K3RbF8 (Immm)
functional: HSE06
remark: doubtful: the cell and its end members may not have kept one structure
RbF2–KF2 mixing energy (I4/mmm endmembers as reference): 2.803 meV/atom